1. 4H-SiC, Zn substitutional on Si, 4H polytype, charge -1, spin 1/2, on the hexagonal site of Si, about Cs symmetry, nucleus: C with 3 Si at 1.85 to 1.86 Å and 1 Zn at 2.17 Å, with the most spin: HSE06 smallest-magnitude principal value of the ¹³C hyperfine tensor 6.84 MHz, intermediate-magnitude principal value of the ¹³C hyperfine tensor 7.47 MHz, ¹³C hyperfine tensor eigenvalue with the largest absolute value 143 MHz, core polarisation term of the ¹³C isotropic HFCC -52.9 MHz